DFT-PBEsol run on tetragonal nickel hafnium germanide Ni₂HfGe₂ (I4/mmm, no. 139), neutral germanium-on-nickel antisite defect, 25-atom cell, chemical potentials of the pure elements finished: energy of formation = 2.13 eV
BEEF-vdW run on Ba3NiGe2O8 (P-3m1), Ga substituting for Ge, 1 in 4 finished: computed energy of the lowest unoccupied state relative to the highest occupied state = 0.000 eV
BEEF-vdW run on hexagonal Co₅Ni intermetallic (P6̄2m, no. 189), (101̄0) facet, 11.1 Å thick layer finished: total magnetic moment per atom = 1.53 Bohr magnetons per atom
vdW-DF2 run on monoclinic Hf₅S₆Se₂Te₂ (Cm, no. 8) finished: computed widest DOS gap near the Fermi level E_F = 0.336 eV, computed energy of the lowest unoccupied state relative to the highest occupied state = 0.336 eV
DD-r²SCANH run on wolframite-type O₄ScTa (P2/c, no. 13), aluminum dopant on a tantalum site, 1 of 4 replaced (remark: doubtful) finished: computed widest DOS gap near the Fermi level E_F = 3.032 eV
DFT-r2SCAN run on Mg4ScSe5 (I4/mmm), (100) surface, 3.8 Å film finished: workfunction = 3.08 eV
DFT-r2SCAN run on triclinic Au₃GeSb (P1̄, no. 2) (remark: doubtful) finished: average volume per atom = 21.6 Å³/atom
DFT-PBEsol run on Li2Ga2Se3S (C2) finished: Hill-averaged Poisson ratio = 0.315, polycrystalline longitudinal sound velocity = 4.062 km s⁻¹, polycrystalline shear wave velocity = 2.113 km s⁻¹, elastic-constant Debye temperature T_D = 249.5 K
LDA (VWN) run on Hf2CuGe (P21/m), (010) surface, 7.5 Å film (remark: doubtful: it includes the strain energy of another functional's geometry) finished: surface energy = 2.19 J m⁻²
DFT-HSE06 run on monoclinic F₆HHgLi₂ (C2/m, no. 12) finished: N(E) within ~0.4 eV of E_F = 0.208 states/eV per atom
DFT-r2SCAN run on cubic AgF₆Te (Fm3̄m, no. 225), (001) facet, 8.6 Å thick layer finished: surface energy = 0.15 J m⁻²
DFT-PBEsol run on tetragonal calcium magnesium vanadium oxide CaMg₆VO₈ (P4/mmm, no. 123), neutral vanadium-on-magnesium antisite defect (site 2 of 3), 32-atom cell, chemical potentials of the pure elements finished: energy of formation = 2.55 eV
SevenNet-l3i5 (machine-learned potential) run on monoclinic TaNbCr₃Ni intermetallic (P2/m, no. 10) finished: average volume per atom = 13.7 Å³/atom
DFT-r2SCAN run on tetragonal ytterbium nickel silicide YbNi₂Si₂ (I4/mmm, no. 139), (100) facet, 3.9 Å thick layer (remark: doubtful) finished: N(E) within ~0.2 eV of E_F = 1.437 states/eV per atom
DSH run on gamma-InSe, platinum dopant on an indium site (site 2 of 2), 1 of 14 replaced finished: total magnetization of the cell = 1 Bohr magnetons, largest local spin magnetic moment μ_spin = 0.495 Bohr magnetons
DFT (LDA) run on CTa₂, (11-20) film, around 8 angstroms thick, outermost tantalum swapped out for scandium finished: computed band gap = 0.00 eV
r²SCAN+rVV10 run on monoclinic sodium nickel oxide NaNiO₂ (P2₁/c, no. 14), (010) facet, 13.5 Å thick layer finished: computed band gap = 0.37 eV
PET-OMat-S (machine-learned potential) run on orthorhombic La₄PtPd₃ intermetallic (Pmm2, no. 25) finished: formation energy = -0.92 eV per atom
RS-DDH run on tetragonal mercury zinc telluride HgZn₄Te₅ (I4̄m2, no. 119) finished: computed widest DOS gap near the Fermi level E_F = 1.431 eV, computed energy of the lowest unoccupied state relative to the highest occupied state = 1.431 eV
DFT-PBEsol run on Hf3Zr3GaSb2 (P-62m), (10-10) surface, 6.5 Å film finished: surface energy = 1.83 J m⁻²
DFT-r2SCAN run on Cr3Si (Pm-3n), Ag substituting for Si, 1 in 8 finished: ΔE_sub = 4.07 eV
DFT-r2SCAN run on rhombohedral hafnium tin carbide Hf₆SnC (R3̄, no. 148) finished: a-axis lattice constant = 8.556 Å, unit cell dimension c = 7.570 Å, ρ_calc = 12.47 g cm⁻³, mean nearest-neighbour (NN) spacing = 2.348 Å, min. internuclear distance = 2.242 Å
r²SCAN+rVV10 run on Ti2GaN (P63/mmc) finished: N(E) within ~0.4 eV of E_F = 0.409 states/eV per atom
vdW-DF2 run on Zr4C2SbS (P-6m2), (11-20) surface, 5.1 Å film finished: computed band gap = 0.00 eV
SevenNet-0 (machine-learned potential) run on trigonal GeSi₁₁ (P31m, no. 157), antimony dopant on a silicon site (site 5 of 5), 1 of 66 replaced finished: ΔE_sub = 0.28 eV
DFT-r2SCAN run on cubic Pd₃In intermetallic (Pm3̄m, no. 221), copper dopant on an indium site, x_Cu = 25% finished: a-axis lattice constant = 3.962 Å, average distance from the dopant site to its 12 nearest neighbors = 2.773 Å, volume change per atom = -2.801 %
MS-PBEl run on Mo₄S₈Se₂Ti, neutral selenium-on-molybdenum antisite defect (site 3 of 4) in a sheet, 30-atom cell, chemical potentials of the pure elements (remark: doubtful: it includes the strain energy of another functional's geometry) finished: energy of formation = 5.92 eV
DFT-r2SCAN run on tetragonal holmium silver telluride HoAgTe₂ (P4̄2₁m, no. 113), (100) facet, 3.5 Å thick layer finished: CBM depth below vacuum = 5.21 eV
DFT-r2SCAN run on tetragonal MgTi₄Rh₅ intermetallic (P4/mmm, no. 123), (110) facet, 4.4 Å thick layer finished: surface energy = 1.75 J m⁻²
r²SCAN+SOC run on orthorhombic Hf₄PtGa₃ intermetallic (Pmm2, no. 25), neutral gallium vacancy (site 3 of 3), 32-atom cell, chemical potentials of the pure elements (remark: doubtful: it includes the strain energy of another functional's geometry) finished: energy of formation = 2.95 eV
DFT-r2SCAN run on tetragonal YTi₂Co₂ intermetallic (I4/mmm, no. 139) finished: N(E) within ~0.2 eV of E_F = 0.744 states/eV per atom
MACE-MPA-0 (machine-learned potential) run on tetragonal Ti₃Ru₂ intermetallic (P4/mmm, no. 123), (110) facet, 8.6 Å thick layer finished: surface energy = 2.20 J m⁻²